Simulation summary

BN (F-43m), Zn substituting for B, 12.5% Zn
functional: PW91
remark: doubtful
net spin moment of the cell: 0.000 μB
largest spin moment on one atom: 0.000 μB

NbWS2Se2 (Pm)
functional: r2SCAN+rVV10
density of states within about 0.4 eV of the Fermi level: 0.358 states/eV per atom